DFT results

Q: What does r²SCAN+U give for monoclinic TlPu(AsO4)2 [C2/m]?
A: The fully spin-polarised energy range at the top of the valence band is 0.05 eV and the opposite-spin conduction band edge above the CBM is 0.53 eV.

Q: What does r²SCAN+rVV10 give for rhombohedral K4Pu3HfS8 [R-3m]?
A: The site-projected magnetic moment of Pu is 4.88 μ_B and the site-projected magnetic moment of Hf is 0.10 μ_B.

Q: What does r²SCAN+rVV10 shifted to the HSE06 gap give for hexagonal HfS2 [P63/mmc]?
A: The calculated absorption threshold measured from the band-gap energy is 0.74 eV, the direct absorption edge (α = 10 μm⁻¹) is 2.96 eV, the direct optical absorption coefficient α at λ = 589 nm is 0.00 per μm and the ideal solar cell efficiency η (thickness L = 0.5 μm, direct absorption) is 6.8 %.

Task: estimate the DFT (r2SCAN) result for Sr2CuGa7 [P-4m2].
Answer: occupation n_3d per Cu atom 9.7, centre of gravity of the occupied Cu 3d states with respect to the Fermi energy -2.98 eV, occupation n_4s per Ga atom 1.1, centre of gravity of the occupied Ga 4s states with respect to the Fermi energy -6.60 eV, occupation n_4p per Ga atom 2.4 and centre of gravity of the occupied Ga 4p states with respect to the Fermi energy -3.18 eV